Computed values

We ran r2SCAN shifted to the HSE06 gap on K3In2RhO6 (space group C2/m) and found that its refractive index extrapolated to infinite wavelength is 2.00, its clamped-ion dielectric permittivity ε(∞) is 4.00, its real part of the complex refractive index at 589 nm is 2.05, its birefringence in the long-wavelength limit is 0.144, its birefringence Δn at 589 nm is 0.169 and its Abbe number is 24.